{"compound": "cubic BaZrO₃(100) grown on cubic CdSe(110), fit 2", "method": "r2SCAN+rVV10", "ideal work of separation [J m⁻²]": 0.648, "shortest distance across the interface [Å]": 2.34, "potential step due to the interface dipole [eV]": -1.49}
{"compound": "Mg(0001)/PbI₂ monolayer contact", "method": "r2SCAN+rVV10 with HSE06 band edges", "remark": "this method failed a lab check: a barrier's change between two contacts, against spectra", "Schottky barrier Φp [eV]": 2.86}
{"compound": "tetragonal IrO₂(110) grown on tetragonal Mg₂NF(001)", "method": "r2SCAN+rVV10", "shortest distance across the interface [Å]": 1.87, "potential step due to the interface dipole [eV]": 2.19}
{"compound": "cubic Ca(110) grown on hexagonal Nb₃S₄(101̄0)", "method": "r2SCAN+rVV10", "shortest distance across the interface [Å]": 2.59}